- Ti at the interface of a Σ13 (510)[001] symmetric tilt bicrystal of fcc Cu, dopant on Cu site, 1.02 dopant atoms/nm²: DFT-LDA (remark: the functionals differ on the solute's moment) local magnetic moment on the Ti solute 0.00 μ_B